Computed values

Formula	Case	Theory	Remark	Result
conversion of the ring species cyclo[CH2CH2CH2CH2CH2]* to cyclo[CH2CH2CH2CH2CH]* with release of H* onto Mo(110)	-	r2SCAN+rVV10//rev-vdW-DF2	not checked against measurements	reaction energy for separately adsorbed reactants and products -0.86 eV
CH3C(O)CHC(CH2)O* dissociation to CH2C(O)CHC(CH2)O* + H* at the (10-15) surface of ruthenium	-	rev-vdW-DF2	not checked against measurements	reaction energy for separately adsorbed reactants and products -0.69 eV
the reaction Al(C2H5)I2* → AlI2* + C2H5* on Al-terminated Al3Ti(110)	-	optB88-vdW//rev-vdW-DF2	this method puts whole depositions too far uphill	reaction energy for separately adsorbed reactants and products 0.21 eV
Si(100)-(2×1):H with one H on each dimer atom	etch step (*Si)2(*SiH)SiH + H2O2(g) → (*Si)2(*SiH)Si(OH) + H2O(g) (H2O2 replacing H), cell area 1.18 nm²	ωB97M-V//r2SCAN+rVV10	not checked against measurements	reaction energy from the separated reactants to the separated products -4.26 eV
the reaction Rh(CH2CHCHCH2)(Cp)* + O* → Rh(cyclo[CCHCHCHCH])(CH2CHCHCH2)* + OH* on Rh(111)	-	RPBE//rev-vdW-DF2	this method puts whole depositions too far uphill	reaction energy for separately adsorbed reactants and products -0.30 eV
the reaction Al(CH3)Cl2* → AlCl2* + CH3* on Cu(111)	-	rev-vdW-DF2	this method puts whole depositions too far uphill	reaction energy for separately adsorbed reactants and products 0.52 eV
splitting of SiH3SiHSiH3* into SiH3SiH* + SiH3* on the mixed cobalt/silicon-terminated CoSi(100) surface	-	r2SCAN+rVV10//rev-vdW-DF2	not checked against measurements; the slab's lower magnetic state isn't used	reaction energy for separately adsorbed reactants and products 0.37 eV
CH3NH2* → CH3* + NH2* over Ni-terminated δ-Ni2Si (100) (b < a < c)	-	RPBE//rev-vdW-DF2	not checked against measurements	reaction energy for separately adsorbed reactants and products 0.11 eV
amorphous HfO2 film surface with an areal OH density of 6.7/nm²	reaction [C4H9S]* + HfCl4 → Cl* + [C4H9S]HfCl3 at a full inhibitor layer of butanethiol (bound by BuSH + OH* → C4H9S* + H2O; 3.3 per nm²), supercell area of 1.19 nm²	r2SCAN+rVV10	not checked against measurements; one patch of a glass that a learned potential made	reaction energy from the separated reactants to the separated products 0.28 eV
bare Co(0001) slab	reaction MoO2Cl2 → MoO2Cl* + Cl* at a full inhibitor layer of ethanol (bound by EtOH → C2H5O* + ½ H2; 5.4 per nm²), less one molecule per cell,, supercell area of 1.47 nm²	optB88-vdW//r2SCAN+rVV10	not checked against measurements; the reference layer relaxed to a lower form	reaction energy to the adsorbed products, relative to the separated reactants -1.99 eV
bare W(110)	reaction WCl5 → WCl4* + Cl* at a full inhibitor layer of (dimethylamino)trimethylsilane (bound by SiMe3(NMe2) → SiC5H14N* + ½ H2; 2.0 per nm²), 1.48 nm² cell	optB88-vdW//r2SCAN+rVV10	not checked against measurements; other bonds change too; the inhibitors move aside, over an unknown barrier	reaction energy to the adsorbed products, relative to the separated reactants -4.63 eV
the reaction AlH2F* → AlHF* + H* on Al/Ir-terminated IrAl(110)	-	RPBE//rev-vdW-DF2	this method puts whole depositions too far uphill; a bond is so stretched that an adsorbate may be little more than its pieces	reaction energy for separately adsorbed reactants and products -0.25 eV
SiO2(101) surface (α-cristobalite) bearing 4.9 OH/nm² as single silanols	reaction O-Hf(C5H5)(NMe2)2* → O-HfH(C5H5)(NMe2)* + MeN=CH2 (β-hydride elimination; following O-H* + HfCp(NMe2)3 → O-Hf(C5H5)(NMe2)2* + HNMe2; the grafted Hf is bonded to one O of the surface), surface supercell of 1.63 nm²	ωB97M-V//r2SCAN+rVV10	not checked against measurements	overall reaction energy, products separated 2.29 eV; reaction energy to separated products at the most favorable site found 2.26 eV; energy change of reaction up to the adsorbed products 1.64 eV; desorption energy of the gaseous product 0.65 eV
reaction Mo(CH3C(CH2)(CH3)N)((CH3)3CN)(N(CH3)2)2* → Mo((CH3)3CN)(N(CH3)2)2* + CH3C(CH2)(CH3)N* on Si-terminated hexagonal MoSi2(10-11)	-	RPBE//rev-vdW-DF2	this method puts whole depositions too far uphill	reaction energy for separately adsorbed reactants and products -1.20 eV
CH2NH* decomposition to CHNH* + H* on the Si termination of C49-TiSi2(021) in the a < c < b cell setting	-	RPBE//rev-vdW-DF2	not checked against measurements; the surface itself rearranges	reaction energy for separately adsorbed reactants and products 0.09 eV